First-principles data

Q: What does DFT-HSE06 give for a W dopant on a C site (W_C) in zinc-blende SiC (chemical potentials referenced to the elemental phases) (remark: a hybrid suits this metal reservoir poorly; not checked against measurements)?
A: The formation energy with Fermi level in mid gap is 8.14 eV, the most stable charge with Fermi level in mid gap is 2 e, the formation energy with Fermi level at valence band top (charge +2) is 5.91 eV, the formation energy with Fermi level at valence band top (charge +1) is 7.26 eV and the formation energy with Fermi level at valence band top (charge 0) is 9.12 eV.

Task: estimate the r2SCAN+rVV10 with HSE06 band edges result for interstitial H (H_i) in 2H-WSe2 (chemical potentials referenced to the elemental phases) (remark: not checked against measurements).
Answer: formation energy with Fermi level in mid gap 0.95 eV and most stable charge with Fermi level in mid gap 1 e